Computed values

- SnSi3Ge4 (No. 121): optB88-vdW (remark: doubtful: it includes the strain energy of another functional's geometry) ΔE vs. I212121 order 0.926 meV/atom
- Cd2SSe (No. 115), P-4m2 order with 67% unlike pairs: DFT-PBEsol ΔE vs. I212121 order 1.903 meV/atom
- GeSSe (No. 9): PBE+D3(BJ) (remark: doubtful: it includes the strain energy of another functional's geometry) ΔE vs. I212121 order -0.136 meV/atom
- CuGaSTe (Pmm2): DFT-PBEsol ΔE vs. I212121 order 8.767 meV/atom
- BeSiCO (No. 25): DFT-PBEsol ΔE vs. I212121 order 9.601 meV/atom
- SnSSe (No. 9): PBE+D3 (remark: doubtful: it relaxed to a cell whose proportions differ from the given one's by over 8%) ΔE vs. I212121 order -1.740 meV/atom